Computed values

Formula; Symmetry; Theory; Remark; ΔE_mix vs. Pmmn MgCu₂O₃ and Pmmn MgCo₂O₃ [meV per atom]
CuCoMgO₃; Pmn2₁, #31; HSE06; doubtful: it includes the strain energy of another functional's geometry; -59.53